With PBEsol, we obtain for Cu2Ni3Ru (P3m1) a bulk modulus of 220 GPa.

Calculations on Ca6HfSe5S3 (Fmm2) with PBEsol yield a bulk modulus of 49 GPa.

With PET-OMat-S (machine-learned potential), we obtain for Al2Co3Ti (Cmmm) a bulk modulus of 174 GPa.

With PET-OMat-S (machine-learned potential), we obtain for Ni2AgSn (Ama2) a bulk modulus of 128 GPa.

Calculations on Sn2GaZr5 (I4/mcm) with SevenNet-l3i5 (machine-learned potential) yield a bulk modulus of 101 GPa.

With MACE-MPA-0 (machine-learned potential), we obtain for V3SeS3 (Cm) a bulk modulus of 74 GPa.

Calculations on In4IrSc5 (P4/mmm) with r2SCAN yield a bulk modulus of 82 GPa.

With HSE06, we obtain for InAlPt2Pd4 (I4/mmm) a bulk modulus of 186 GPa.